DFT results

Compound & Symmetry & System & Method & Remark & Result \\
\hline
TiVSb₄ & P2/m & - & DFT (r2SCAN) & - & formation energy -0.19 eV/atom \\
BaAg₂Se₂ & I4/mmm & - & r2SCAN+rVV10 & - & volume 24.5 Å³/atom \\
Cs2CaZnCl6 & Fm-3m & - & r2SCAN+rVV10 & - & hole self-trapping energy 0.71 eV; depth of the self-trapped hole's level 2.53 eV \\
RbLaO(CO₃) & P6̄m2 & (213̄0) facet & DFT (PBEsol) & - & surface energy 0.50 J/m2 \\
BaCuP & P6₃/mmc & (112̄4) facet & r2SCAN+rVV10 & - & surface energy 0.85 J/m2 \\
SrTh₃RuS₃ & Pm3̄m & - & r2SCAN+rVV10 & - & volume 24.3 Å³/atom \\
IrSi & P2₁3 & (401) facet & DFT (r2SCAN) & - & surface energy 1.63 J/m2 \\
AgNi₂AlO₆ & C2/m & - & DFT (r2SCAN) & - & volume 11.4 Å³/atom \\
Ta₆Ru₆AsTe₂₃ & Cm & - & DFT (r2SCAN) & - & formation energy -0.40 eV/atom \\
Li₂Te₇ & P3̄m1 & - & r2SCAN+D4 & - & net magnetic moment 0.00 μB/atom \\
RbLi2Bi3Se6 & C2/m & - & hybrid DFT (HSE06) & - & calculated least direct gap 2.00 eV; calculated band gap with spin-orbit coupling 1.08 eV \\
Ta₂MnCo₅B₂ & P4/mbm & - & DFT (r2SCAN) & - & volume 10.9 Å³/atom \\
YAlBr6 & P-1 & - & DFT (r2SCAN) & - & density 3.41 g/cm³; energy above competing phases 12 meV/atom; cohesive energy 3.66 eV/atom \\
CuNb₂O₆ & P2₁/c & - & hybrid DFT (HSE06) & - & formation energy -2.27 eV/atom \\
Ga₂GeTe₂ & P3̄m1 & (0001) facet & r2SCAN+rVV10 & - & surface energy 0.12 J/m2 \\
Ca15MgBi8I8 & Pc & - & r2SCAN+rVV10 & - & volume 34.5 Å³/atom \\
Pr2NiSn6 & Cmmm & (111) surface, no spin & DFT (r2SCAN) & - & surface energy 0.89 J/m2 \\
Ni₁₃Pt₁₁ & P3̄m1 & (0001) facet & DFT (r2SCAN) & - & adsorption energy of whole H2O in r2SCAN -0.57 eV \\
FeAs₃ & P2₁/c & - & DFT (r2SCAN) & - & net magnetic moment 0.00 μB/atom \\
LaY2W2N7 & Cmc21 & (510) surface & DFT (r2SCAN) & - & surface energy 1.44 J/m2 \\
C14 ZrAl₂ & P6₃/mmc & (112̄2) facet & DFT (r2SCAN) & - & surface energy 1.80 J/m2 \\
Ba₂PtTiO₆ & Fm3̄m & - & r2SCAN+rVV10 & - & density 7.98 g/cm³; energy above competing phases 6 meV/atom; cohesive energy 5.87 eV/atom \\
Ti3Cu2Hg2Zn2 & I4/mmm & - & DFT (r2SCAN) & the magnetic order is undecided & largest atomic moment 0.71 μB; magnetisation 0.22 T; size of the spin polarisation at Fermi level 7 %; lead of parallel spins over the best other order 1 meV per magnetic atom \\
Ta₂CrFeC₃ & Cm & - & DFT (r2SCAN) & - & density 10.83 g/cm³; energy above competing phases 94 meV/atom; cohesive energy 7.00 eV/atom; states at Fermi level 0.33 per eV per atom \\
Pd12Cu6Al & R-3 & - & DFT (r2SCAN) & - & net magnetic moment 0.00 μB/atom \\
Rh₂In₂Sn & P3̄m1 & - & DFT (r2SCAN) & - & formation energy -0.48 eV/atom \\
Hf₃Os₂Au₂ & R3 & - & DFT (r2SCAN) & - & volume 17.8 Å³/atom \\
Ti₂BO & Pmmm & (001) facet & DFT (r2SCAN) & - & surface energy 0.99 J/m2 \\
Cu₃S₂ & R3m & - & DFT (PBEsol) & - & net magnetic moment 0.00 μB/atom \\
Pb₈Ti₁₅TcO₃₉N & Pm & - & r2SCANh & - & volume 13.2 Å³/atom \\
NaTa₉Bi₂ & P4/mmm & - & DFT (r2SCAN) & - & net magnetic moment 0.00 μB/atom \\
Y₃Ge₂ & R3̄ & (0001) facet & DFT (PBEsol) & - & work function 3.11 eV \\